Simulation summary

NaBeAs (P63/mmc) was studied in r2SCAN, where its formation energy equals -0.5 eV per atom.
Within HSE06, SrMgPdSi2 (strontium magnesium palladium silicide) (I-4m2) is found to have a formation energy of -0.6 eV per atom.
intermetallic BaSr2CaZn (P4/mmm) was studied in MS2 (remark: doubtful: it includes the strain energy of another functional's geometry), where its formation energy equals 0.0 eV per atom.
Hg2Zn2Se2STe (Pm) was studied in LDA, where its formation energy equals -0.4 eV per atom.
Within RPA@r2SCAN, intermetallic PdPt (R-3m) (remark: doubtful: it includes the strain energy of another functional's geometry) is found to have a formation energy of 0.0 eV per atom.
Ga3Sb2 (gallium antimonide) (P-3m1) was studied in OFR2 (remark: doubtful: it includes the strain energy of another functional's geometry), where its formation energy equals 0.1 eV per atom.
Within LDA, Pb3W4La2SiC2 (I4mm) (remark: doubtful: it includes the strain energy of another functional's geometry) is found to have a formation energy of 0.1 eV per atom.
intermetallic Pt2CuGa (P4/mmm) was studied in PBEsol, where its formation energy equals -0.5 eV per atom.
B2PAs (I-42d) was studied in PET-OMAD-S (machine-learned potential), where its formation energy equals -0.2 eV per atom.
PbCl2 (lead chloride) (Fm-3m) was studied in LDA, where its formation energy equals -1.5 eV per atom. As measured, PbCl2 (PbCl2 type) has a formation enthalpy of -85.9 kcal/mol (298 K).
AlBi2O4F (C2/m) was studied in LDA (remark: doubtful: it includes the strain energy of another functional's geometry), where its formation energy equals -2.2 eV per atom.
Within PET-MAD-S 1.6 (machine-learned potential), intermetallic Y2Rh3Zn (R-3m) is found to have a formation energy of -0.8 eV per atom.
Within LDA, Nb4AuAlC2 (niobium gold aluminum carbide) (P-6m2) (remark: doubtful: it includes the strain energy of another functional's geometry) is found to have a formation energy of -0.5 eV per atom.
InAu2Sb (indium gold antimonide) (Pm) was studied in r2SCAN, where its formation energy equals -0.1 eV per atom.
Within vdW-DF2, AgAlS2 (silver aluminum sulfide) (R-3m) is found to have a formation energy of -0.9 eV per atom.
Within r2SCAN+rVV10, GeSiO4 (P2221) is found to have a formation energy of -2.4 eV per atom.
AlHg2CuSe2S2 (Fmm2) was studied in PBEsol+D3(BJ), where its formation energy equals -0.5 eV per atom.
intermetallic TiAuAl2 (P4/mmm) was studied in r2SCAN+SOC, where its formation energy equals -0.6 eV per atom.
Within r2SCAN+D3(BJ), Mg2La2Sb2N (I4/mmm) is found to have a formation energy of -1.2 eV per atom.
WRhCu2 (P4/mmm) was studied in PET-MAD-S 1.6 (machine-learned potential), where its formation energy equals 0.3 eV per atom.
Within TM, RuC2 (Immm) is found to have a formation energy of 0.8 eV per atom.
Within LDA, LaGa2Ge2 (lanthanum gallium germanide) (P-3m1) is found to have a formation energy of -0.4 eV per atom.
KInMo2O8 (potassium indium molybdenum oxide) (P-3m1) was studied in HSE06, where its formation energy equals -2.0 eV per atom.
Al5P2As2Sb (I-4m2) was studied in PET-OMat-S (machine-learned potential), where its formation energy equals -0.4 eV per atom.
intermetallic Nb3In (Cmmm) was studied in LDA (remark: doubtful: it includes the strain energy of another functional's geometry), where its formation energy equals 0.0 eV per atom.
Sc2Sr3O5Te (P4/mmm) was studied in LDA (remark: doubtful: it includes the strain energy of another functional's geometry), where its formation energy equals -3.3 eV per atom.
Cu7P (copper phosphide) (Fm-3m) was studied in HSE06 (remark: doubtful: it includes the strain energy of another functional's geometry), where its formation energy equals 0.0 eV per atom.
SbB3N4 (P-4m2) was studied in PET-OMat-S (machine-learned potential), where its formation energy equals -0.4 eV per atom.
Within PBEsol, SnPtGe (tin platinum germanide) (F-43m) is found to have a formation energy of -0.4 eV per atom.
Mg3BeO4 (magnesium beryllium oxide) (P63mc) was studied in mBEEF, where its formation energy equals -2.9 eV per atom.
SrCaZnGa (F-43m) was studied in r2SCAN, where its formation energy equals -0.3 eV per atom.
Within r2SCAN+D3(BJ), NaAgF4 (I4/mcm) is found to have a formation energy of -1.9 eV per atom.